cerium-doped HfO2 in the polar Pca2_1 phase, Ce on 6.25% of cation sites, stress-free, one Hf30Ce2O64 SQS, homogeneous ferroelectric reversal along the tetragonal-mediated path | r²SCAN+rVV10 (remark: not checked against measurements) | barrier height for polarization switching 72.3 meV per formula unit | energy of the switched state relative to the initial state, with the dopant sites unchanged 3.3 meV per formula unit | c-axis spontaneous polarization, half the polarization change on switching 51.7 μC/cm²
wurtzite GaN with Sc on 16.7% of the cation sites, (0001) film at -3% biaxial strain, one quasi-random Ga40Sc8N48 cell, uniform polarization reversal through the layered hexagonal structure | HSE06 on r²SCAN+rVV10 geometries (remark: not checked against measurements) | barrier height for polarization switching 589.3 meV per formula unit
calcium-doped HfO2 in the polar Pca2_1 phase, Ca on 3.12% of cation sites with compensating V_O on 1.56% of O sites, (001) film, -3% biaxial strain, Hf31CaO63 SQS cell, homogeneous polarization switching with polar and spacer layers interchanged | r²SCAN+rVV10 (remark: not checked against measurements) | barrier height for polarization switching 84.6 meV per formula unit | energy of the switched state relative to the initial state, with the dopant sites unchanged 26.9 meV per formula unit | c-axis spontaneous polarization, half the polarization change on switching 58.9 μC/cm²
polar orthorhombic (Pca21) HfO2 with La on 3.12% of the cation sites and Nb on 3.12% of the cation sites, stress-free, one quasi-random Hf30LaNbO64 cell, uniform polarization reversal with oxygen crossing the cation planes, through Pbcm | HSE06 on r²SCAN+rVV10 geometries (remark: not checked against measurements) | barrier height for polarization switching 187.7 meV per formula unit
polar orthorhombic (Pca21) HfO2 with Sc on 12.5% of the cation sites and Nb on 12.5% of the cation sites, stress-free, one quasi-random Hf24Sc4Nb4O64 cell, uniform polarization reversal with oxygen crossing the cation planes, through Pbcm | r²SCAN+rVV10 (remark: not checked against measurements) | barrier height for polarization switching 147.6 meV per formula unit | energy of the switched state relative to the initial state, with the dopant sites unchanged 1.3 meV per formula unit | c-axis spontaneous polarization, half the polarization change on switching 67.6 μC/cm²
magnesium-doped HfO2 in the polar Pca2_1 phase, Mg on 3.12% of cation sites with compensating V_O on 1.56% of O sites, (111) film biaxially strained by +1%, one Hf31MgO63 SQS, P reversal in 32 f.u., lowest path found, path unconstrained | r2SCAN meta-GGA (remark: not checked against measurements) | barrier height for polarization switching 60.0 meV per formula unit
germanium-doped ZrO2 in the polar Pca2_1 phase, Ge on 6.25% of cation sites, (001) film, -3% biaxial strain, Zr30Ge2O64 SQS cell, homogeneous polarization switching via the tetragonal phase | r²SCAN+rVV10 (remark: not checked against measurements) | barrier height for polarization switching 45.1 meV per formula unit | energy of the switched state relative to the initial state, with the dopant sites unchanged 8.9 meV per formula unit | c-axis spontaneous polarization, half the polarization change on switching 56.4 μC/cm²
magnesium-doped Hf0.5Zr0.5O2 in the polar Pca2_1 phase, Mg on 3.12% of cation sites with compensating V_O on 1.56% of O sites, (001) film, -3% biaxial strain, Zr16Hf15MgO63 SQS cell, homogeneous polarization switching with polar and spacer layers interchanged | DFT (PBEsol) (remark: not checked against measurements) | barrier height for polarization switching 62.0 meV per formula unit | energy of the switched state relative to the initial state, with the dopant sites unchanged 28.1 meV per formula unit | c-axis spontaneous polarization, half the polarization change on switching 59.2 μC/cm²
gadolinium-doped Hf0.5Zr0.5O2 in the polar Pca2_1 phase, Gd on 6.25% of cation sites with compensating V_O on 1.56% of O sites, (111) film biaxially strained by -2%, one Hf15Zr15Gd2O63 SQS, P reversal in 32 f.u., lowest path found, path unconstrained | r2SCAN meta-GGA (remark: not checked against measurements) | barrier height for polarization switching 33.8 meV per formula unit
calcium-doped ZrO2 in the polar Pca2_1 phase, Ca on 3.12% of cation sites with compensating V_O on 1.56% of O sites, (001) film, -2% biaxial strain, Zr31CaO63 SQS cell, homogeneous polarization switching with polar and spacer layers interchanged | HSE06 on r²SCAN+rVV10 geometries (remark: not checked against measurements) | barrier height for polarization switching 43.0 meV per formula unit
polar orthorhombic (Pca21) Hf0.5Zr0.5O2 with Al on 6.25% of the cation sites, Y on 6.25% of the cation sites and compensating vacancies on 3.12% of the O sites, stress-free, one quasi-random Hf14Zr14Al2Y2O62 cell, lowest unconstrained path found for polarization reversal in 32 formula units | r2SCAN meta-GGA (remark: not checked against measurements) | barrier height for polarization switching 53.9 meV per formula unit
Ca and Zr co-doped wurtzite AlN (8.33% and 8.33% of cation sites, respectively), cell relaxed to zero stress, single Al40Ca4Zr4N48 SQS, all units switched together via the layered hexagonal phase | r²SCAN+rVV10 (remark: not checked against measurements) | barrier height for polarization switching 195.0 meV per formula unit | energy of the switched state relative to the initial state, with the dopant sites unchanged 14.9 meV per formula unit | c-axis spontaneous polarization, half the polarization change on switching 121.8 μC/cm²
polar orthorhombic (space group No. 29) Hf0.5Zr0.5O2 co-substituted with La (3.12% of cation sites) and Sc (3.12% of cation sites) plus compensating O-site vacancies (1.56% of O sites), σ = 0, Hf15Zr15LaScO63 SQS (one configuration), lowest path found for P reversal of 32 f.u., no constraint on the path | DFT-LDA (remark: not checked against measurements) | barrier height for polarization switching 32.7 meV per formula unit
wurtzite-type AlN with gadolinium substituted on 33.3% of the cation sites, σ = 0, Al32Gd16N48 SQS (one configuration), lowest path found for P reversal of 48 f.u., no constraint on the path | r2SCAN meta-GGA (remark: not checked against measurements) | barrier height for polarization switching 21.4 meV per formula unit
beryllium-doped ZrO2 in the polar Pca2_1 phase, Be on 3.12% of cation sites with compensating V_O on 1.56% of O sites, stress-free boundary conditions, one quasirandom Zr31BeO63 simulation cell, whole-cell polarization switching that swaps polar and spacer layers | HSE06 on r²SCAN+rVV10 geometries (remark: not checked against measurements) | barrier height for polarization switching 25.1 meV per formula unit
polar orthorhombic ZrO2 (space group Pca2_1) with 12.5% of the cations replaced by Gd and 12.5% by Ta, unstressed, one Zr24Gd4Ta4O64 SQS, uniform polarization inversion, SA-type oxygen displacement across the cation planes, Pbcm structure on the path | DFT (PBEsol) (remark: not checked against measurements) | barrier height for polarization switching 120.4 meV per formula unit | energy of the switched state relative to the initial state, with the dopant sites unchanged 0.2 meV per formula unit | c-axis spontaneous polarization, half the polarization change on switching 66.7 μC/cm²